According to HISS, the (100) surface of BaRh2Zn2 in I4/mmm (11.2 Å film) has a work function φ of 3.46 eV.
According to r2SCAN, LaY<sub>4</sub>Se<sub>5</sub>(11-20) surface in R-3m (6.1 Å film) has a work function φ of 2.63 eV.
According to HISS, a (001) surface slab of Ti<sub>5</sub>O<sub>2</sub> (about 8 Å thick, with Zr for the outermost Ti) has a work function φ of 2.84 eV.
At the HSE06 level, HfV<sub>2</sub>P(100) surface in Cmcm (8.3 Å film) shows a work function φ of 3.43 eV.
According to r2SCAN, Ni<sub>2</sub>Al<sub>5</sub>(001) surface in C2/c (16.5 Å film) has a work function φ of 4.46 eV.
At the PBEsol level, BaSr<sub>4</sub>Ca<sub>8</sub>(010) surface in C2/m (8.5 Å film) shows a work function φ of 2.60 eV.
At the r2SCAN+SOC level, V<sub>4</sub>Pd<sub>5</sub>(001) surface in I4/mmm (3.7 Å film) shows a work function φ of 4.43 eV.
According to PBEsol, the (110) surface of Ru4Ir4Co in I4/mmm (11.3 Å film) has a work function φ of 5.33 eV.
At the HSE06 level, a (10-11) surface slab of La<sub>3</sub>Y<sub>2</sub> (about 9 Å thick ({733} on the underlying cubic axes), with Lu for the outermost Y) shows a work function φ of 3.13 eV.
At the HISS level, K<sub>2</sub>Pd<sub>3</sub>Te<sub>4</sub>(110) surface in Fmmm (11.4 Å film) shows a work function φ of 4.50 eV.
At the HSEsol level, Ti<sub>3</sub>Ru(010) surface in Immm (6.7 Å film) shows a work function φ of 4.63 eV.
According to HSE06, the (010) surface of HfTi2N2 in Immm (4.1 Å film) has a work function φ of 2.80 eV.
At the r2SCAN+SOC level, Sc<sub>5</sub>SeS<sub>5</sub>(100) surface in C2/m (5.5 Å film) shows a work function φ of 3.42 eV.
According to PBEsol, Pd<sub>5</sub>Sn(100) surface in C2/m (8.3 Å film) has a work function φ of 4.77 eV.
At the LDA+SOC level, HfAuAl(11-20) surface in P-6m2 (11.0 Å film) shows a work function φ of 4.72 eV.
At the PBEsol level, ScTi<sub>3</sub>In<sub>3</sub>(10-11) surface in P6<sub>3</sub>/m (7.8 Å film) shows a work function φ of 3.97 eV.
At the LDA level, PtPd<sub>5</sub>GeSi<sub>2</sub>(010) surface in Amm2 (11.2 Å film) shows a work function φ of 4.82 eV.
At the HSE06 level, the (010) surface of PtSeTe in C2/m (6.0 Å film) shows a work function φ of 5.39 eV.
At the PBEsol level, the (11-20) surface of ZrNiCuAl in P-6m2 (8.3 Å film) shows a work function φ of 4.31 eV.
According to HSE06, the (100) surface of Ta3Si in I-4 (10.2 Å film) has a work function φ of 4.12 eV.
According to HSE12, Sc<sub>2</sub>W<sub>2</sub>C<sub>3</sub>(001) surface in C2/m (10.3 Å film) has a work function φ of 4.44 eV.
According to mTASK, the (100) surface of Ag4Al5 in P-1 (16.1 Å film) has a work function φ of 3.75 eV.
At the AM05 level, a (100) surface slab of Ca<sub>2</sub>AgIn (about 10 Å thick ({110} on the underlying cubic axes), with Sr for the outermost Ca) shows a work function φ of 1.95 eV.
According to r2SCAN+D3(BJ)-ATM, the (101) surface of Hf2CN in I41/amd (8.1 Å film) has a work function φ of 2.29 eV.